DFT results

| formula | space group | system | theory | remark | result |
|---|---|---|---|---|---|
| gaseous [GaH2(NH2)]2 | - | - | PBE0-D3(BJ) | - | d(Ga-H), centre to ligand 1.554 Å; d(Ga-N), centre to ligand 2.010 Å; intrinsic atomic orbital charge on the central Ga 0.58 e; QTAIM atomic charge q(Ga) at the central atom 1.37 e; separation of the two central atoms 2.931 Å |
| wz-GaN:Li,P with 12.5% Li and 12.5% P as percentages of all cation sites | - | σ = 0, single SQS configuration, Ga36Li6P6N48 | LDA | not checked against measurements | static relative permittivity εr normal to c at constant strain 10.89; ε33^S (static) 13.54 |
| PH3 adsorbed on Si(111), with one Cl on each top Si atom | - | coverage 0.87 per nm², intact | r²SCAN+rVV10 | - | Q_Bader(adsorbate), net 0.01 e; adsorbate-induced shift of the vacuum level -0.03 eV |
| cubic BAs | F-43m | iron interstitial | DD-RSH-CAM | a lower state may be missing; this method missed its lab check | minimum stable charge state 0.00 e |
| surface reaction Ru(CH2CHCHCH2)(CO)3(ads) + O(ads) → Ru(CH2CHCHCH)(CO)3(ads) + OH(ads) on Ru(0001) | - | - | harmonic transition-state theory on RPBE//rev-vdW-DF2 | a much lower path may exist | log10 k_fwd (s⁻¹ per site, unit coverages) at 200 °C -10.0; log10 k_fwd (s⁻¹ per site, unit coverages) at 300 °C -5.8; log10 k_fwd (s⁻¹ per site, unit coverages) at 400 °C -2.8; log10 of the reverse rate constant in s⁻¹ at 300 °C, per site at unit coverages -3.1 |
| NH2/NH-terminated a-Si3N4 (4.3 NH2 nm⁻², 4.3 NH nm⁻²) | - | etch step (*N)2(*NH)Si(NH2) + HF(g) → (*N)2SiF(NH2)···*NH2 (HF adding across the Si-N back bond (to *NH), with a neighbouring group of the surface as the proton's relay), at the Si that starts bonded to N at 1.71, N at 1.71, N at 1.81 and N at 1.85 Å, 1.16 nm² cell | HSE06-D3(BJ)//r²SCAN+rVV10 | one patch of a glass that a learned potential made; one site of one small amorphous model; the surface is metastable, as it has a lower form | calculated band gap of the thin slab before the reaction step, including surface states 4.34 eV; vacuum-aligned HOMO level of the starting slab -5.17 eV; E_LUMO − E_vac of the slab before reaction -0.83 eV |
| amorphous In-Ga-Zn oxide (In:Ga:Zn = 1:4:1) | - | Ga atom (bonded to 4 O; 3.24 Å from the defect) at interstitial H (charge -1; as H on metal; nearest metals Ga at 1.6 Å, Ga at 1.7 Å, Ga at 2.9 Å, Ga at 3.1 Å and Ga at 3.2 Å) | HSE06 on r²SCAN geometries | such values missed their lab check; a learned potential made the glass; usually not the lowest form at this charge | gallium-71 quadrupolar coupling C_Q 20.1 MHz |
| isolated slab with 5 metal-atom layers built from bulk P21/c HfO2 in the (111) orientation | - | HF uptake: 4 per 49 Å² per face | LDA on r²SCAN+rVV10 geometries | not checked against measurements; sensitive to the arrangement of H | magnitude of the vacuum-level offset between the two faces 0.00 eV |
| amorphous GaZnO_x (Ga/Zn = 1/2) | - | Ga atom (bonded to 5 O; 2.57 Å from the defect) at interstitial H (charge -1; as a hydroxyl; nearest metals Ga at 2.3 Å, Ga at 2.5 Å, Ga at 2.6 Å, Zn at 3.1 Å and Zn at 3.1 Å) | HSE06 on r²SCAN geometries | such values missed their lab check; a learned potential made the glass; metals trap two of the electrons, and in HSE06 such forms are almost never as stable as charge +1 | gallium-71 quadrupolar coupling C_Q 13.1 MHz |
| magnesium on the Al sublattice at the Σ3 (112)[1-10] symmetric tilt grain boundary in NiAl with the CsCl structure | - | 4.98 at/nm² of solute | r²SCAN | - | minimum Mg–Ni separation 2.46 Å; minimum Mg–Al separation 2.64 Å; net Bader charge of the Mg solute atom 1.59 e; normal expansion relative to the clean grain boundary 0.08 Å |
| MoSe2 (4 layers, stacking order AbA CaC BcB CbC) | - | stacking written from the bottom layer up, anion sites capitalized | optB86b-vdW | not checked against measurements | interlayer spacing between layers 1 and 2 from the bottom (nearest atomic planes) 3.167 Å; interlayer spacing between layers 2 and 3 from the bottom (nearest atomic planes) 3.168 Å; interlayer spacing between layers 3 and 4 from the bottom (nearest atomic planes) 3.174 Å |
| V_O defect in amorphous In-Ga-Zn oxide, In/Ga/Zn = 5/1/6 | - | mean over samples | HSE | a learned potential made the glass; not checked against measurements | macroscopic migration barrier, highest saddle on the easiest long-range path minus deepest-site energy, q = +2 1.28 eV |